First-principles data

HSE06 on r2SCAN geometries gives an O atom (bonded to 1 In and 2 Zn at 1.89 to 2.08 Å) in low-density a-InGaZnO$_{4}$ (ρ = 5.24 g/cm³) (no defects, quench #6) (remark: such values missed their lab check; a learned potential made the glass) a ¹⁷O C_Q of 5.48 MHz.

LDA predicts that HfO$_{2}$ (monoclinic, P21/c) (in-plane lattice fixed to the polar phase's (001) plane at +2% biaxial strain, most stable orientation of this phase) (remark: not checked against measurements) has an average clamped static dielectric constant of 17.3, a strain-clamped static permittivity along the film normal, with both the long axis and the twofold axis in the plane of the film of 20.0, a one third of the trace of the optical dielectric tensor of 4.96, a lowest principal static κ at fixed strain of 14.5, an intermediate principal static dielectric constant at constant strain of 17.5 and a largest principal static ε$_{r}$ at constant strain of 20.1.

PBEsol on r2SCAN geometries predicts that a neutral vacancy in copper (space group Fm-3m) (remark: not checked against measurements) has a formation energy E$_{f}$ of 1.25 eV.

PBEsol at r2SCAN's lattice predicts that a complex of H in an interstitial position and H in an interstitial position in cuprite (cuprous oxide) (charge 0, C1 symmetry, local vibrational mode: the highest of 6 found about its light atoms, mainly a stretch of O-H) (remark: the structure may be metastable in r2SCAN; the defect has a further local mode, which wasn't calculated) has a harmonic frequency ω of 3180 cm⁻¹.

RPBE on r2SCAN+rVV10 geometries gives a shorted MIM capacitor with Mo(110) electrodes and a tetragonal (P42/nmc) Hf$_{0.5}$Zr$_{0.5}$O$_{2}$(100) dielectric (8 cation planes thick, ordered alloy, clamped to the polar phase's lattice, pseudocubic indices, fourfold axis in the plane along the polar phase's long axis, bcc Mo strained to fit the film, abrupt single-domain model) (remark: not checked against measurements) a ΔE vs. the same capacitor with a polar film of 61 meV per formula unit and a part of the energy relative to the polar capacitor that comes from the two interfaces and the field of -0.03 J/m².

BEEF-vdW on rescaled rev-vdW-DF2 geometries gives one boron atom incorporated on the titanium sublattice of C54-type TiSi$_{2}$ at 1.8 Å below the silicon-terminated (111) face (B relaxes to an off-site position, axes chosen so that a < b < c) (remark: the same calculation in rev-vdW-DF2 missed its lab check on pure metals; the clean surface is partly reconstructed; a host atom moved far off its site; metastable, as the impurity lies lower away from the site) an energy change on replacing one titanium atom with boron drawn from gaseous BH$_{3}$ less 3/2 H$_{2}$, the removed atom going to solid titanium of 3.16 eV.

r2SCAN-D4//ωB97X-D3(BJ) gives the gas-phase dissociative electron attachment e⁻ + Te(tBu)F → Te(tBu) + F⁻ (remark: not checked against measurements) a 0 K thermochemical threshold energy of 0.33 eV.

r2SCAN+rVV10 predicts that the reaction H(g) + H* → H2(g) (abstraction by a radical) at a surface Si atom on H-covered 4H-SiC(0001) (0.98 nm² cell) (remark: this method missed its lab check on barriers; no saddle was found) has an activation barrier relative to the start of the reaction pathway of 0.00 eV and an effective energy barrier including the desorption step (largest climb from any state to any later state) of 0.03 eV.

rev-vdW-DF2 gives the surface reaction cyclo[CH$_{2}$CH$_{2}$CH$_{2}$CH$_{2}$CH$_{2}$CH$_{2}$](ads) → cyclo[CH$_{2}$CH$_{2}$CH$_{2}$CH$_{2}$CH$_{2}$CH](ads) + H(ads) on Ni(111) a C-H separation at the saddle point for the dissociating bond of 1.66 Å, an absolute value of the transition-state imaginary frequency, frozen slab of 829 cm⁻¹, a net QTAIM charge on the adsorbate in the transition state of -0.10 e and a zero-point energy correction to the forward activation energy of -0.15 eV.

transition-state theory on r2SCAN+rVV10 gives 1-hexyne adsorbed on NH$_{2}$/NH-terminated amorphous Si$_{3}$N$_{4}$ (4.3 NH$_{2}$/nm², 4.3 NH/nm²) (A = 1.16 nm², P = 10 Pa) (remark: not checked against measurements; one patch of a glass that a learned potential made; the slab has a lower form) a lg θ$_{eq}$ for molecular adsorption at 250 °C, with no reactions considered of -6.1.

r2SCAN+rVV10 predicts that the tetragonal polymorph of Hf$_{0.5}$Zr$_{0.5}$O$_{2}$ (P42/nmc) (in-plane cell vectors of the polar phase's (011) plane scaled by -2% biaxial strain, own orientation of lowest energy, one special quasi-random Hf$_{16}$Zr$_{16}$O$_{64}$ cell) has an average transverse effective charge Z*$_{T}$ of Hf of 5.34 e, an average transverse effective charge Z*$_{T}$ of Zr of 5.43 e and an average transverse effective charge Z*$_{T}$ of O of -2.69 e.

r2SCAN+rVV10 gives Si substituting for Al at the 180° domain wall on (10-10) in wurtzite AlN (IDB*-type inversion domain wall (zigzag), defect in the +1 charge state, areal defect density 1/93 Å⁻², flat-wall migration) (remark: not checked against measurements) a domain-wall propagation barrier in the absence of the defect, at equal wall area of 3.109 eV.

r2SCAN-D4//ωB97X-D3(BJ) predicts that the gas-phase dissociative electron attachment e⁻ + c-C5HF7 → C5F7 (SMILES FC1=[C]C(F)(F)C(F)(F)C1(F)F) + H⁻ (parent molecule: 1,3,3,4,4,5,5-heptafluorocyclopentene) (remark: not checked against measurements) has a 0 K thermochemical threshold energy of 4.19 eV.

r2SCAN-D4//ωB97X-D3(BJ) predicts that the gas-phase dissociative electron attachment e⁻ + GaH(NMe3) → GaH⁻ + NMe3 (remark: not checked against measurements) has a 0 K thermochemical threshold energy of 0.36 eV.

rev-vdW-DF2//r2SCAN+rVV10 predicts that the etch step (*Si)2(*SiH)Si(NH2) + HF(g) → (*Si)2SiF(NH2) + *SiH2 (HF breaking the Si-Si dimer bond) on (100) silicon with a 2×1 dimer reconstruction and every dimer atom singly H-terminated (1.18 nm² supercell) (remark: not checked against measurements) has an initial-state adsorption energy E$_{ad}$ (negative for binding) of -0.56 eV and a product energy minus the sum of the isolated reactant energies of -1.37 eV.

HSE06 predicts that near-interfacial V_O defect with one N atom added, a-HfO$_{2}$ on a-InGa$_{3}$Zn$_{2}$O$_{8}$ (a-HfO$_{2}$ side of interface 1, d = 0.2 Å) (remark: one site in one model) has a total spin moment in charge state +3 of 2 μB, a minimum bond length at the N atom (N–O bond), charge state +3 of 1.229 Å, an intrinsic atomic orbital (IAO) partial charge of N in charge state +3 of -0.16 e and a largest Hirshfeld-projected spin on any one atom, an N atom, charge state +3 of 1.01 μB.

rev-vdW-DF2 predicts that atomic Ta adlayer on Si-terminated TaSi$_{2}$(10-12) (1.53 nm² surface supercell) (remark: not checked against measurements; the surface itself rearranges; lies above a mixture of thinner and denser layers in rev-vdW-DF2) has an average formation energy per adsorbate with respect to solid Ta, 3.9 adsorbates/nm² of 0.55 eV.

rev-vdW-DF2 predicts that ethanethiol adsorbed on clean Ir(111) (molecular adsorption, coverage 0.98 nm⁻²) has a shortest S(adsorbate)-Ir(surface) bond length of 2.34 Å.

PBEsol gives a substitutional P impurity at the Si site in dinickel silicide (space group Pnma) (remark: not checked against measurements) an E$_{f}$ − E$_{f}$,min for P sites, Ni-rich limit bounded by zero native defect formation energy of 0.00 eV, an E$_{f}$ − E$_{f}$,min for P sites, Si-rich limit bounded by zero native defect formation energy of 0.00 eV and a formation energy above that of the most favorable P site, for chemical potentials at the middle of their allowed range of 0.00 eV.

rev-vdW-DF2 gives CFCOH on the (0001) surface of ruthenium (remark: this method missed its lab check on binding energies) a harmonic Gibbs free energy of adsorption at 10 Pa and 200 °C of -3.04 eV, a harmonic Gibbs free energy of adsorption at 10 Pa and 300 °C of -2.75 eV and a harmonic Gibbs free energy of adsorption at 10 Pa and 400 °C of -2.47 eV.

r2SCAN-D4//ωB97X-D3(BJ) predicts that the gas-phase dissociation TaMe2 → TaMe + CH3 (remark: not checked against measurements) has a bond strength (BDE, 0 K) of 3.23 eV.

r2SCAN + spin-orbit coupling predicts that GeNb3S6 (space group P63/mcm) (r2SCAN structure) has a (ρ₀λ)_a, constant mean free path of 24.3 ×10⁻¹⁶ Ω m², a ρ₀λ product along c (constant mean free path approximation) of 385 ×10⁻¹⁶ Ω m² and a product of bulk resistivity and electron mean free path ρ$_{0λ}$ (constant λ, conductivity averaged over directions) of 35.3 ×10⁻¹⁶ Ω m².

r2SCAN+rVV10 gives the etch step (*O)Si(OH)3 + H2O(g) → *OH + Si(OH)4(g) (H2O breaking the last Si-O back bond; once the site has reacted with 2 H2O) on amorphous SiO$_{2}$ with a surface OH density of 4.1 nm⁻² (surface Si with pre-reaction bonds to O of 1.62, 1.63, 1.63 and 1.63 Å, of which the 1.63 Å one breaks, lateral cell area 1.45 nm²) (remark: not checked against measurements; one patch of a glass that a learned potential made; one site of one small amorphous model; the surface is metastable, as it has a lower form) an initial-state adsorption energy E$_{ad}$ (negative for binding) of -0.71 eV, a ΔE$_{rxn}$ with reactants and products at infinite separation of 0.79 eV, a ΔE (separated reactants → adsorbed products) of -0.13 eV and an E$_{des}$ of the gaseous product of 0.92 eV.

LDA gives wurtzite Ga$_{0.75}$Sc$_{0.25}$N containing 2.08 at.% boron relative to total cations (fully relaxed, single Ga$_{35}$Sc$_{12}$BN$_{48}$ SQS, single domain) (remark: not checked against measurements) a C$_{11}$ of 306 GPa, a C$_{12}$ of 149 GPa, a C$_{13}$ of 127 GPa, a C$_{33}$ of 269 GPa and a C$_{44}$ of 81 GPa.

ωB97M-V//ωB97X-D3(BJ) predicts that the gas-phase dissociation ZnCpCl⁺ (rearranged) → ZnCl + Cp⁺ (remark: not checked against measurements) has a dissociation energy D_0 of 2.69 eV.

rev-vdW-DF2 predicts that Al(CH3CH(CH3)O)I2 adsorbed on Al-terminated γ-TiAl(110) (remark: some starts fell apart, so it may be short-lived) has a ΔZPE of adsorption of 0.01 eV, a net Bader charge of the adsorbate of -1.22 e, a work function change upon adsorption at one adsorbate per 1.37 nm² of 0.02 eV and a highest unscaled harmonic adsorbate frequency ω$_{max}$ of 3025 cm⁻¹.

r2SCAN gives a Zn atom (bonded to 4 O; 3.87 Å from the defect) at an O vacancy (charge 0; the missing O was bonded to 3 In and 1 Zn; nearest metals In at 1.7 Å, In at 1.9 Å, Zn at 2.2 Å, In at 2.7 Å and In at 3.5 Å) in amorphous indium gallium zinc oxide with an atomic ratio of In:Ga:Zn = 5:1:3 (remark: such values missed their lab check; a learned potential made the glass) a ⁶⁷Zn NQCC (C_Q) of 17.7 MHz and a quadrupolar asymmetry of 0.06.

PBEsol predicts that the bcc tungsten (110) junction containing 12.3 fluorine atoms per square nanometre at the interface (bottom-up layer sequence, 0° between close-packed rows) (remark: the same calculation in r2SCAN missed its lab check; an idealized interface; the parted faces rebuild) has a work of separation at the weakest cut of 1.58 J m-2.

LDA on r2SCAN+rVV10 geometries predicts that a shorted capacitor of tetragonal (P4mm) PbTiO3 (001) between SrO-ended SrIrO3(001) electrodes (17 cation planes thick, ending in TiO2, cubic perovskite SrIrO3 strained to fit the film, abrupt single-domain model) (remark: not checked against measurements; carriers spilled into the film in r2SCAN+rVV10, so barriers and fields reflect a pinned band edge, not the interface) has a through-thickness electric field in the film (positive along P, negative against it) of -3.8 MV/cm.

r2SCAN+rVV10 gives a shorted capacitor of wurtzite Al0.67Sc0.33N (0001) between W(110) electrodes (6 cation planes thick, ordered alloy with zigzag chains of the rarer cation, bcc W strained to fit the film, abrupt single-domain model) (remark: not checked against measurements; the film is so thin that its interfaces distort its middle) a through-thickness electric field in the film (positive along P, negative against it) of 4.9 MV/cm.

rev-vdW-DF2 gives the reaction Ta(NH2)F2* → Ta(NH)F2* + H* on N-terminated ε-TaN(10-11) a N-H separation at the saddle point for the dissociating bond of 1.36 Å, an absolute value of the transition-state imaginary frequency, frozen slab of 1521 cm⁻¹, a net QTAIM charge on the adsorbate in the transition state of 0.06 e and a zero-point energy correction to the forward activation energy of -0.17 eV.

ωB97M-V//r2SCAN+rVV10 gives atomic O adsorbed on bare wurtzite ZnO(10-10) (coverage 0.75 per nm²) (remark: not checked against measurements; a bond of the surface opens) an adsorption energy E$_{ads}$ (negative = exothermic) of -1.73 eV and an energy of adsorption from half an isolated O$_{2}$ molecule of 0.95 eV.